{"compound": "CuIn2PS2", "space_group": "I-4m2", "method": "r2SCAN+rVV10", "mass per unit volume [g/cm^3]": 4.79, "energy above the convex hull of competing phases [meV per atom]": 16, "cohesive energy E_c [eV atom⁻¹]": 3.71}